monoclinic C<sub>6</sub>H<sub>8</sub>N<sub>2</sub> (P2<sub>1</sub>/c, no. 14) was studied in r2SCAN+D3(BJ), where its lowest zone-center optical phonon frequency (negative if imaginary) equals 63.07 1/cm. Within SevenNet-l3i5+D3(BJ) (machine-learned potential), MgTe2O5 (C2/c) is found to have a lowest zone-center optical phonon frequency (negative if imaginary) of 54.17 1/cm. Within PET-MAD-S 1.6 (machine-learned potential), tetragonal Ba<sub>4</sub>BiTe<sub>2</sub>I (I4/mmm, no. 139) is found to have a lowest zone-center optical phonon frequency (negative if imaginary) of 37.27 1/cm. Within PET-OMat-S (machine-learned potential), orthorhombic Sn<sub>5</sub>Se<sub>2</sub>Te<sub>3</sub> (Immm, no. 71) is found to have a lowest zone-center optical phonon frequency (negative if imaginary) of -57.58 1/cm. Within SevenNet-0 (machine-learned potential), hexagonal Gd<sub>3</sub>Pt<sub>2</sub>In<sub>3</sub> (P-62m, no. 189) is found to have a lowest zone-center optical phonon frequency (negative if imaginary) of 54.01 1/cm. Within DFT-r2SCAN, hexagonal molybdenum(VI) oxide (P6/mmm, no. 191) is found to have a lowest zone-center optical phonon frequency (negative if imaginary) of -427.5 1/cm. Within MACE-MPA-0 (machine-learned potential), trigonal Al<sub>8</sub>P<sub>4</sub>As<sub>3</sub>Sb (P3m1, no. 156) is found to have a lowest zone-center optical phonon frequency (negative if imaginary) of 36.09 1/cm. orthorhombic Ti<sub>3</sub>Ru<sub>5</sub>Al<sub>4</sub> (Pmm2, no. 25) was studied in MACE-MPA-0 (machine-learned potential), where its lowest zone-center optical phonon frequency (negative if imaginary) equals -60.94 1/cm. Within MACE-MPA-0 (machine-learned potential), Ba2MoAgO6 (C2/m) is found to have a lowest zone-center optical phonon frequency (negative if imaginary) of 17.71 1/cm. Within MACE-MPA-0 (machine-learned potential), Fe2Co4Pd (R3m) is found to have a lowest zone-center optical phonon frequency (negative if imaginary) of 52.13 1/cm. Within SevenNet-0 (machine-learned potential), Na4LiI5 (R-3m) is found to have a lowest zone-center optical phonon frequency (negative if imaginary) of 17.20 1/cm. Within PET-OMat-S (machine-learned potential), trigonal TaMoCN (P3m1, no. 156) is found to have a lowest zone-center optical phonon frequency (negative if imaginary) of 99.14 1/cm. Within PET-MAD-S 1.6 (machine-learned potential), orthorhombic AlWN<sub>3</sub> (Pmc2<sub>1</sub>, no. 26) is found to have a lowest zone-center optical phonon frequency (negative if imaginary) of 84.52 1/cm. Within DFT-PBEsol, Cs5AuO2Te (P4/mmm) is found to have a lowest zone-center optical phonon frequency (negative if imaginary) of 31.29 1/cm, an E<sub>onset</sub> (α = 10 μm⁻¹) of 2.561 eV, a spectral reflectance at 589 nm of 16.51 %, a refractive index at a wavelength of 589 nm of 2.367, an extinction coefficient κ (λ = 589 nm) of 0.060 and a refractive index at a wavelength of 193 nm of 1.565. tetragonal WNb<sub>5</sub>Al<sub>2</sub> (P-4m2, no. 115) was studied in PET-OMat-S (machine-learned potential), where its lowest zone-center optical phonon frequency (negative if imaginary) equals 59.59 1/cm. tetragonal Na<sub>2</sub>InBO<sub>4</sub> (I-4, no. 82) was studied in PBEsol+D3, where its lowest zone-center optical phonon frequency (negative if imaginary) equals 134.3 1/cm.